DFT results

Task: estimate the r2SCAN+rVV10 result for a (0001) slab of Ti2MoTe2S4 (space group No. 166).
Answer: vacuum work function 5.92 eV

Q: What does r2SCAN meta-GGA give for the (20-23) surface of HoScB4 (space group P6/mmm)?
A: The vacuum work function is 3.40 eV.

Q: What does r2SCAN+rVV10 give for the (011) surface of KLa2Te3 (space group Immm)?
A: The vacuum work function is 1.90 eV.

Q: What does r2SCAN meta-GGA give for the (001) surface of Hf6Hg4Bi2N3 (space group C2/m)?
A: The vacuum work function is 4.02 eV.

Q: What does r2SCAN meta-GGA give for a (311) slab of TiTaIr2 (space group No. 123)?
A: The vacuum work function is 4.20 eV.

Task: estimate the r2SCAN meta-GGA result for a (021) slab of NbFeSi2 (space group No. 55).
Answer: vacuum work function 4.63 eV

Q: What does r2SCAN meta-GGA give for a (110) slab of AgCd3O4 (space group No. 221)?
A: The vacuum work function is 4.27 eV.

Task: estimate the r2SCAN+D4 result for a (0001) slab of 1T-hafnium(IV) telluride.
Answer: vacuum work function 4.87 eV

Q: What does r2SCAN meta-GGA give for a (10-10) slab of Pt3AgSn4 (space group No. 164)?
A: The vacuum work function is 4.44 eV.

Q: What does r2SCAN+rVV10 give for a (10-11) slab of Zr15Ag2Hg2Sb (space group No. 166)?
A: The vacuum work function is 3.90 eV.

Task: estimate the r2SCAN meta-GGA result for a (111) slab of D03 Cu3Al.
Answer: vacuum work function 4.46 eV

Task: estimate the r2SCAN meta-GGA result for a (100) slab of Zr3Si2 (space group No. 127).
Answer: vacuum work function 3.63 eV

Task: estimate the DFT (PBEsol) result for a (10-12) slab of Ta4GeC3 (space group No. 194).
Answer: vacuum work function 3.90 eV

Task: estimate the r2SCAN+rVV10 result for a (113) slab of Lu3Pd5 (space group No. 63).
Answer: vacuum work function 3.78 eV

Q: What does r2SCAN meta-GGA give for the (010) surface of TiIrO4 (space group Cmmm)?
A: The vacuum work function is 6.05 eV.

Task: estimate the r2SCAN meta-GGA result for the (111) surface of PdCu3N (space group Pm-3m).
Answer: vacuum work function 5.45 eV